Simulation summary

compound & symmetry & case & theory & remark & result \\
\hline
monoclinic sodium hexafluoroscandate(001) surface & - & 8.1 Å thick & HISS & - & ionization potential 10.05 eV \\
cubic BaSrSi & F$\bar{4}$3m, #216 & neutral $\mathrm{V_{Sr}}$, 24-atom host supercell & HSE06 & doubtful & calculated gap between filled and empty levels 0.163 eV \\
tetragonal Ca$_2$AsH(100) surface & P4/nmm, #129 & 6.5 Å thick & SevenNet-l3i5 (machine-learned potential) & - & surface energy 0.52 J/m2 \\
La4RhPd & P4/mcc & - & PBEsol & - & bulk modulus 50 GPa \\
cubic CoPt$_3$ & Pm$\bar{3}$m, #221 & $\mathrm{Zn_{Co}}$, substituted fraction x = 1/8 & PBEsol & doubtful & net spin moment of the cell 19.18 μB \\
orthorhombic TaFeGe(010) surface & Pnma, #62 & 5.7 Å thick & r2SCAN & - & work function 4.48 eV \\
hexagonal W$_6$Co$_3$NiAl$_6$ & P$\bar{6}$, #174 & - & PBEsol & - & formation energy 0.01 eV/atom \\
tetragonal Ba$_2$Zn$_4$In$_3$Sn & P$\bar{4}$m2, #115 & $\mathrm{Au_{Zn}}$ (site 2 of 3), substituted fraction x = 1/16 & r²SCAN+SOC & - & density of states within about 0.4 eV of the Fermi level 0.396 states/eV per atom \\